[r²SCAN] wurtzite AlN doped with Si (6.25% of cation sites), charge-compensated by cation vacancies (2.08% of cation sites), (0001) film, in-plane biaxial strain +3%, a single quasi-random Al44Si3N48 configuration (remark: the same calculation in r2SCAN+rVV10 missed its lab check): optical permittivity perpendicular to c = 4.28, optical permittivity along c = 4.40
[r²SCAN] magnesium- and tantalum-codoped wurtzite AlN, with 16.7% and 8.33% of cation sites occupied, respectively, (0001) film, in-plane biaxial strain 0%, a single quasi-random Al36Mg8Ta4N48 configuration (remark: the same calculation in r2SCAN+rVV10 missed its lab check): optical permittivity perpendicular to c = 4.55, optical permittivity along c = 4.80
[PBEsol] Sc-doped wurtzite AlN with Sc on 16.7% of cation sites, confined to alternate (0001) planes, Al40Sc8N48 supercell, cell shape and volume relaxed to zero stress (remark: the same calculation in r2SCAN+rVV10 missed its lab check): optical permittivity perpendicular to c = 5.01, optical permittivity along c = 5.21
[LDA] calcium- and titanium-codoped wurtzite GaN, with 8.33% and 8.33% of cation sites occupied, respectively, relaxed lattice parameters and positions (zero stress), one Ga40Ca4Ti4N48 SQS, no configurational averaging (remark: the same calculation in r2SCAN+rVV10 missed its lab check): optical permittivity perpendicular to c = 6.16, optical permittivity along c = 6.43
[PBEsol] wz-AlN with a cation-site Gd concentration of 8.33%, (0001) film, in-plane biaxial strain 0%, a single quasi-random Al44Gd4N48 configuration (remark: the same calculation in r2SCAN+rVV10 missed its lab check): optical permittivity perpendicular to c = 4.92, optical permittivity along c = 5.11
[r²SCAN+rVV10] wurtzite Zn0.67Mg0.33O doped with Sc (4.17% of cation sites), charge-compensated by cation vacancies (2.08% of cation sites), relaxed lattice parameters and positions (zero stress), one Zn29Mg16Sc2O48 SQS, no configurational averaging (remark: this method missed its lab check): optical permittivity perpendicular to c = 3.61, optical permittivity along c = 3.68
[r²SCAN] hexagonal wurtzite Al0.75Sc0.25N with a cation-site Ti fraction of 8.33% and an anion-site C fraction of 8.33%, relaxed lattice parameters and positions (zero stress), one Al32Sc12Ti4C4N44 SQS, no configurational averaging (remark: the same calculation in r2SCAN+rVV10 missed its lab check): optical permittivity perpendicular to c = 5.35, optical permittivity along c = 5.77
[r²SCAN+rVV10] wz-GaN with a cation-site La concentration of 8.33%, (0001) film, in-plane biaxial strain 0%, a single quasi-random Ga44La4N48 configuration (remark: this method missed its lab check): optical permittivity perpendicular to c = 5.82, optical permittivity along c = 5.95
[HSE06] zinc- and tungsten-codoped wurtzite AlN, with 12.5% and 4.17% of cation sites occupied, respectively, relaxed lattice parameters and positions (zero stress), one Al40Zn6W2N48 SQS, no configurational averaging (remark: the same calculation in r2SCAN+rVV10 missed its lab check): optical permittivity perpendicular to c = 4.54, optical permittivity along c = 4.83
[HSE06] magnesium- and zirconium-codoped wurtzite AlN, with 8.33% and 8.33% of cation sites occupied, respectively, relaxed lattice parameters and positions (zero stress), one Al40Mg4Zr4N48 SQS, no configurational averaging (remark: the same calculation in r2SCAN+rVV10 missed its lab check): optical permittivity perpendicular to c = 4.44, optical permittivity along c = 4.66
[HSE06] wz-AlN with a cation-site Nd concentration of 16.7%, relaxed lattice parameters and positions (zero stress), one Al40Nd8N48 SQS, no configurational averaging (remark: the same calculation in r2SCAN+rVV10 missed its lab check): optical permittivity perpendicular to c = 4.83, optical permittivity along c = 4.93
[PBEsol] wz-Al0.83Sc0.17N with a cation-site Lu concentration of 2.08%, relaxed lattice parameters and positions (zero stress), one Al39Sc8LuN48 SQS, no configurational averaging (remark: the same calculation in r2SCAN+rVV10 missed its lab check): optical permittivity perpendicular to c = 5.06, optical permittivity along c = 5.30
[LDA] wurtzite AlN with Zn on 8.33% of the cation sites and Zr on 8.33% of the cation sites, (0001) film at +1% biaxial strain, one quasi-random Al40Zn4Zr4N48 cell (remark: the same calculation in r2SCAN+rVV10 missed its lab check): optical permittivity perpendicular to c = 5.05, optical permittivity along c = 5.37
[LDA] zinc- and silicon-codoped wurtzite GaN, with 16.7% and 16.7% of cation sites occupied, respectively, (0001) film, in-plane biaxial strain 0%, a single quasi-random Ga32Zn8Si8N48 configuration (remark: the same calculation in r2SCAN+rVV10 missed its lab check): optical permittivity perpendicular to c = 5.61, optical permittivity along c = 5.81
[r²SCAN] hexagonal wurtzite Al0.67Sc0.33N with 8.33% anion-site P doping, relaxed lattice parameters and positions (zero stress), one Al32Sc16P4N44 SQS, no configurational averaging (remark: the same calculation in r2SCAN+rVV10 missed its lab check): optical permittivity perpendicular to c = 5.41, optical permittivity along c = 5.86
[r²SCAN+rVV10] wurtzite GaN with Lu on 25% of the cation sites, stress-free, one quasi-random Ga36Lu12N48 cell (remark: this method missed its lab check): optical permittivity perpendicular to c = 5.74, optical permittivity along c = 5.87
[r²SCAN+rVV10] calcium- and tin-codoped wurtzite AlN, with 8.33% and 8.33% of cation sites occupied, respectively, relaxed lattice parameters and positions (zero stress), one Al40Ca4Sn4N48 SQS, no configurational averaging (remark: this method missed its lab check): optical permittivity perpendicular to c = 4.57, optical permittivity along c = 4.77
[HSE06] wurtzite ZnO doped with Al (12.5% of cation sites), charge-compensated by cation vacancies (6.25% of cation sites), relaxed lattice parameters and positions (zero stress), one Zn39Al6O48 SQS, no configurational averaging (remark: the same calculation in r2SCAN+rVV10 missed its lab check): optical permittivity perpendicular to c = 3.46, optical permittivity along c = 3.51
[LDA] layer-ordered wurtzite ZnO with Mg on 25% of cation sites, filling one basal plane after the next adjacent one, Zn36Mg12O48 supercell, cell shape and volume relaxed to zero stress (remark: the same calculation in r2SCAN+rVV10 missed its lab check): optical permittivity perpendicular to c = 4.32, optical permittivity along c = 4.23
[r²SCAN+rVV10] wurtzite AlN with In on 41.7% of the cation sites, stress-free, one quasi-random Al28In20N48 cell (remark: this method missed its lab check): optical permittivity perpendicular to c = 5.25, optical permittivity along c = 5.49
[LDA] wurtzite GaN with B on 4.17% of the cation sites, (0001) film at +3% biaxial strain, one quasi-random Ga46B2N48 cell (remark: the same calculation in r2SCAN+rVV10 missed its lab check): optical permittivity perpendicular to c = 5.95, optical permittivity along c = 5.88
[r²SCAN] zinc- and silicon-codoped wurtzite AlN, with 8.33% and 8.33% of cation sites occupied, respectively, (0001) film, in-plane biaxial strain +2%, a single quasi-random Al40Zn4Si4N48 configuration (remark: the same calculation in r2SCAN+rVV10 missed its lab check): optical permittivity perpendicular to c = 4.38, optical permittivity along c = 4.54
[r²SCAN] wz-Ga0.75Sc0.25N with a cation-site B concentration of 16.7%, relaxed lattice parameters and positions (zero stress), one Ga28Sc12B8N48 SQS, no configurational averaging (remark: the same calculation in r2SCAN+rVV10 missed its lab check): optical permittivity perpendicular to c = 5.84, optical permittivity along c = 5.98
[r²SCAN] wurtzite AlN with Mg on 4.17% of the cation sites and Ta on 2.08% of the cation sites, stress-free, one quasi-random Al45Mg2TaN48 cell (remark: the same calculation in r2SCAN+rVV10 missed its lab check): optical permittivity perpendicular to c = 4.28, optical permittivity along c = 4.50
[PBEsol] wurtzite AlN with Y on 33.3% of the cation sites, (0001) film at -1% biaxial strain, one quasi-random Al32Y16N48 cell (remark: the same calculation in r2SCAN+rVV10 missed its lab check): optical permittivity perpendicular to c = 5.68, optical permittivity along c = 5.77
[PBEsol] wurtzite-phase Zn0.67Mg0.33O with an uncompensated oxygen vacancy concentration of 4.17% of O sites, relaxed lattice parameters and positions (zero stress), one Zn32Mg16O46 SQS, no configurational averaging (remark: the same calculation in r2SCAN+rVV10 missed its lab check): optical permittivity perpendicular to c = 4.27, optical permittivity along c = 4.40
[LDA] wurtzite AlN with B on 4.17% of the cation sites, (0001) film at +2% biaxial strain, one quasi-random Al46B2N48 cell (remark: the same calculation in r2SCAN+rVV10 missed its lab check): optical permittivity perpendicular to c = 4.55, optical permittivity along c = 4.72
[PBEsol] wz-Al0.67Sc0.33N with a cation-site Ga concentration of 16.7%, relaxed lattice parameters and positions (zero stress), one Al24Sc16Ga8N48 SQS, no configurational averaging (remark: the same calculation in r2SCAN+rVV10 missed its lab check): optical permittivity perpendicular to c = 5.60, optical permittivity along c = 5.90
[PBEsol] wz-GaN with a cation-site In concentration of 50%, relaxed lattice parameters and positions (zero stress), one Ga24In24N48 SQS, no configurational averaging (remark: the same calculation in r2SCAN+rVV10 missed its lab check; the gap is narrow, which makes responses unsure): optical permittivity perpendicular to c = 7.72, optical permittivity along c = 7.93
[r²SCAN+rVV10] wz-GaN with a cation-site Nd concentration of 16.7%, relaxed lattice parameters and positions (zero stress), one Ga40Nd8N48 SQS, no configurational averaging (remark: this method missed its lab check): optical permittivity perpendicular to c = 6.09, optical permittivity along c = 6.16
[r²SCAN] wurtzite GaN with La on 33.3% of the cation sites, (0001) film at +1% biaxial strain, one quasi-random Ga32La16N48 cell (remark: the same calculation in r2SCAN+rVV10 missed its lab check): optical permittivity perpendicular to c = 6.85, optical permittivity along c = 6.77
[r²SCAN] wurtzite AlN with Sr on 8.33% of the cation sites and Sn on 8.33% of the cation sites, stress-free, one quasi-random Al40Sr4Sn4N48 cell (remark: the same calculation in r2SCAN+rVV10 missed its lab check): optical permittivity perpendicular to c = 4.65, optical permittivity along c = 4.83